Within r2SCAN, a regular O atom (as a self-trapping site) near the interface of amorphous HfO2 on amorphous In3GaZn2O8 (1.3 Å into the amorphous In3GaZn2O8 from interface 1, at a site bonded to 1 Hf + 2 In, Fermi level at the VBM of amorphous In3GaZn2O8) (remark: one site in one model; not checked against measurements) is found to have a formation energy from the neutral site as built (charge +2) of 1.47 eV and a formation energy from the neutral site as built (charge 0) of 0.00 eV.
a regular Ge-Ge bond near the interface of nitrided GeO2 on Ge(001) (1.1 Å into the Ge from interface 2, at a site bonded to 3 Ge + 1 N, Fermi level at the VBM of Ge) was studied in HISS (remark: one site in one model; not checked against measurements), where its formation energy from the neutral site as built (charge +2) equals 1.06 eV and its formation energy from the neutral site as built (charge 0) equals 0.00 eV.
Within HISS, an ordinary bond between two As atoms in the near-interface region of Al2O3 on (001)-oriented, As-terminated GaAs (1.5 Å into the GaAs from interface 2, the lower As-terminated (001) face of GaAs against Al2O3, at a site bonded to 1 Al + 1 As + 2 Ga, Fermi level at the VBM of GaAs) (remark: one site in one model; a lower state of another sort isn't counted; not checked against measurements) is found to have a formation energy from the neutral site as built (charge 0) of 0.00 eV.